{"compound": "Ag5BiF8", "space_group": "C2/m", "method": "SOGGA11", "remark": "doubtful: it includes the strain energy of another functional's geometry", "enthalpy of formation [eV per atom]": -1.15}
{"compound": "tetragonal Li2Bi2O2SSe", "space_group": "P4mm, tetragonal", "method": "r2SCAN+rVV10", "enthalpy of formation [eV per atom]": -1.26}